Computed values

AuNi₄ intermetallic [Immm]; PBEsol; volume 12 Å³ per atom